r²SCAN+U run on nickel manganite (#1) finished: effective DOS N_v (T = 300 K) = 8.2e+19 per cm³, spacing between the uppermost valence band and the next one of like spin = 0.06 eV, energy distance to the opposite-spin VBM = 0.98 eV